According to r2SCAN+rVV10, S2Se6V3W (P3m1) (cell parameters taken from WMo3S2Se6) has an electronic DOS in a window of about ±0.4 eV centered on the Fermi energy of 0.236 states/eV per atom, a spin polarisation of the electronic states near the Fermi level of -25.88 % and a maximum site-projected spin moment of 1.093 μ_B. According to PBEsol, V2ZrPd4Ge2Si2 (Immm) has an electronic DOS in a window of about ±0.4 eV centered on the Fermi energy of 0.738 states/eV per atom, a spin polarisation of the electronic states near the Fermi level of 19.47 % and a maximum site-projected spin moment of 1.192 μ_B. According to PBEsol, CLa4SSe (Imma) has an electronic DOS in a window of about ±0.4 eV centered on the Fermi energy of 0.681 states/eV per atom. At the r2SCAN level, K2LiYb3S6 (C2/m) (remark: doubtful: a missing or small moment may come from starting with too little spin, or none) shows an electronic DOS in a window of about ±0.4 eV centered on the Fermi energy of 2.669 states/eV per atom. At the PBEsol level, GeNiZr (Pnma) shows an electronic DOS in a window of about ±0.4 eV centered on the Fermi energy of 0.482 states/eV per atom. According to PBEsol+D3(BJ), C13H6Se12 (P-1) (cell parameters taken from C13H6S12) has an electronic DOS in a window of about ±0.4 eV centered on the Fermi energy of 0.074 states/eV per atom. According to PBEsol, ScVTa2O8 (P2) (+1.5% biaxial strain in the (001) plane) has an electronic DOS in a window of about ±0.4 eV centered on the Fermi energy of 0.304 states/eV per atom, a spin polarisation of the electronic states near the Fermi level of 99.98 %, a maximum site-projected spin moment of 1.755 μ_B, a ΔE vs. the undeformed cell of 4.816 meV/atom and a mean in-plane stress σ∥ (positive = tensile) of 4.787 GPa. At the OFR2 level, YTaBi2O8 (Cmmm) shows an electronic DOS in a window of about ±0.4 eV centered on the Fermi energy of 0.215 states/eV per atom.